Computed values

| Formula | Space group | Theory | Remark | Formation energy from the elements [eV per atom] |
|---|---|---|---|---|
| Au1 Co2 Cu1 Sn4 | P-3m1 | r2SCAN | - | 0.02 |
| Pb4 Pt1 Se2 Te3 | I4mm | r2SCAN+rVV10 | - | -0.37 |
| Y6CP2S3 | C2/m | OFR2 | doubtful: it includes the strain energy of another functional's geometry | -1.87 |
| Sr3Ca3Sn10 | C2 | r2SCAN+SOC | doubtful: it includes the strain energy of another functional's geometry | -0.58 |